When P-3m1 Pt2Al3(01-12) with one adsorbed H atom per cell (A = 151 Å² per surface cell) is calculated with r2SCAN + Boltzmann transport (remark: this method missed its lab check on pure metals), the complement of the specularity parameter, 1 - p (0 for specular scattering) is 0.567, the excess resistivity × film thickness per surface, thick-film limit, mean over current directions is 16.38 μΩ cm nm, the surface-scattering contribution to the resistivity–thickness product per surface, thick-film limit, current along [2-1-10] is 4.74 μΩ cm nm, the surface-scattering contribution to the resistivity–thickness product per surface, thick-film limit, current along [01-1-1] is 28.19 μΩ cm nm, the per-defect diffuse scattering cross section is 7.4 Å² and the resistivity-thickness product increment from surface defects, per unit areal density (1 nm⁻²), referenced to the clean surface is 2.13 μΩ cm nm.

When fcc Ir(511) with a flat, clean surface (primitive surface cell) is calculated with PBEsol + Boltzmann transport (remark: the same calculation in r2SCAN missed its lab check), the complement of the specularity parameter, 1 - p (0 for specular scattering) is 0.696, the excess resistivity × film thickness per surface, thick-film limit, mean over current directions is 5.13 μΩ cm nm, the surface-scattering contribution to the resistivity–thickness product per surface, thick-film limit, current along [01-1] is 3.79 μΩ cm nm, the surface-scattering contribution to the resistivity–thickness product per surface, thick-film limit, current along [2-5-5] is 6.46 μΩ cm nm, the diffuse fraction (1 − p) for the unrelaxed atomic positions, 0 for mirror-like reflection is 0.673 and the (ρ$_{film}$ − ρ$_0$)·t/2 for a thick film with two identical, totally diffuse surfaces is 7.37 μΩ cm nm.

When Al-terminated CsCl-type NiAl(100) with one adsorbed Al atom per cell (A = 131 Å² per surface cell) is calculated with r2SCAN + Boltzmann transport (remark: this method missed its lab check on pure metals), the complement of the specularity parameter, 1 - p (0 for specular scattering) is 0.261, the (ρ − ρ$_{bulk}$)·d per surface of a thick film is 2.97 μΩ cm nm, the per-defect diffuse scattering cross section is 31.3 Å² and the resistivity-thickness product increment from surface defects, per unit areal density (1 nm⁻²), referenced to the clean surface is 3.56 μΩ cm nm.

We ran r2SCAN + Boltzmann transport on ScAl(110) (CsCl structure type) with a single N atom adsorbed per surface supercell (A = 128 Å² per surface cell) (remark: this method missed its lab check on pure metals; the bare face reconstructs in this cell) and found that its complement of the specularity parameter, 1 - p (0 for specular scattering) is 0.182, its excess resistivity × film thickness per surface, thick-film limit, mean over current directions is 6.87 μΩ cm nm, its surface-scattering contribution to the resistivity–thickness product per surface, thick-film limit, current along [001] is 7.45 μΩ cm nm, its surface-scattering contribution to the resistivity–thickness product per surface, thick-film limit, current along [1-10] is 6.31 μΩ cm nm, its per-defect diffuse scattering cross section is 18.0 Å² and its resistivity-thickness product increment from surface defects, per unit areal density (1 nm⁻²), referenced to the clean surface is 6.80 μΩ cm nm.

We ran LAK + Boltzmann transport on CsCl-type IrAl(110) under a thin melt-quenched SiOCH layer (layer of 54 atoms per nm², mean of 2 samples, 101 Å² surface cell) (remark: the same calculation in r2SCAN missed its lab check on pure metals; a learned potential made the layer; a wider cell would probably scatter more) and found that its complement of the specularity parameter, 1 - p (0 for specular scattering) is 0.399, its excess resistivity × film thickness per surface, thick-film limit, mean over current directions is 19.47 μΩ cm nm, its surface-scattering contribution to the resistivity–thickness product per surface, thick-film limit, current along [001] is 9.04 μΩ cm nm and its surface-scattering contribution to the resistivity–thickness product per surface, thick-film limit, current along [1-10] is 30.23 μΩ cm nm.

When D022 Al3Ti(112) with 16.4 O atoms per nm², deposited at random and annealed (mean of 2 samples, 110 Å² surface cell) is calculated with r2SCAN + Boltzmann transport (remark: this method missed its lab check on pure metals), the complement of the specularity parameter, 1 - p (0 for specular scattering) is 0.839, the excess resistivity × film thickness per surface, thick-film limit, mean over current directions is 21.18 μΩ cm nm, the surface-scattering contribution to the resistivity–thickness product per surface, thick-film limit, current along [11-1] is 24.82 μΩ cm nm and the surface-scattering contribution to the resistivity–thickness product per surface, thick-film limit, current along [1-10] is 17.54 μΩ cm nm.

When fcc Al(111) capped with a thin melt-quenched TaN layer (layer coverage 43 nm⁻², mean over 2 configurations, surface supercell area 111 Å²) is calculated with PBEsol + Boltzmann transport (remark: the same calculation in r2SCAN missed its lab check; a learned potential made the layer), the complement of the specularity parameter, 1 - p (0 for specular scattering) is 0.959 and the (ρ − ρ$_{bulk}$)·d per surface of a thick film is 8.56 μΩ cm nm.

We ran LAK + Boltzmann transport on Pd/Si-terminated Fe2P-type Pd2Si(0001) with one adsorbed O atom per cell (cut with its top layer 1.75 Å above the next (Pd/Si) layer, termination variant 1, 145 Å² surface cell) (remark: the same calculation in r2SCAN missed its lab check on pure metals) and found that its complement of the specularity parameter, 1 - p (0 for specular scattering) is 0.318, its (ρ − ρ$_{bulk}$)·d per surface of a thick film is 15.28 μΩ cm nm, its per-defect diffuse scattering cross section is 37.6 Å² and its resistivity-thickness product increment from surface defects, per unit areal density (1 nm⁻²), referenced to the clean surface is 18.10 μΩ cm nm.